{"formula": "slab model of the monoclinic ZrO₂ (001) surface (P21/c, free-standing, 6 cation layers)", "case": "unpassivated slab, 2×1 in-plane supercell, 1 Hf in place of Zr per 54 Å², dopants mid-slab", "xc": "LDA on r²SCAN+rVV10 geometries", "remark": "not checked against measurements", "solution energy (taking up monoclinic HfO2 and giving off monoclinic ZrO2) [eV per Hf]": 0.036, "magnitude of the change on doping in the vacuum-level step [eV]": 0.01}